First-principles data

Tl substituting for Au at the Σ7 (321)[-111] symmetric tilt grain boundary in fcc Au, GB coverage: 1 Tl/(0.32 nm²), loading: tension along the GB normal, T: 0 K, lateral lattice: fixed, bicrystal: 44 sites, min. width: 5.1 Å, GB spacing: 12 Å by DFT (r2SCAN) (remark: not checked against measurements) -> last normal stress before it first gives way 4.4 GPa
Zr substituting for Ni at the Σ9 (221)[1-10] symmetric tilt grain boundary in CsCl-type NiAl, GB coverage: 1 Zr/(0.25 nm²), loading: tension along the GB normal, T: 0 K, lateral lattice: fixed, bicrystal: 56 sites, min. width: 4.0 Å, GB spacing: 14 Å by RPBE (remark: not checked against measurements; a lower structure of the boundary may exist) -> last normal stress before it first gives way 9.0 GPa